Simulation summary

Within HSE06, RuNOF₃ in No. 41 is found to have a calculated direct band gap of 3.38 eV.
Within r²SCAN+U, under hydrostatic pressure, Lu₂MoO₆ in No. 13 is found to have a bulk modulus from hydrostatic compression of 173 GPa.